Computed values

Crystal; Case; Functional; Remark; Isotropic ⁶⁹Ga hyperfine coupling a [MHz]; Axial ⁶⁹Ga hyperfine coupling b (A∥ = a + 2b) [MHz]
GaN (gallium(III) nitride); Sb_Ga, charge +1, spin 1/2, about C3v symmetry, nucleus: Ga with 4 N at 1.94 to 1.98 Å, 7.34 Å from the atom with the most spin; PBEsol on HSE06 geometries; the isotropic part lacks core polarization; 12.1; 0.32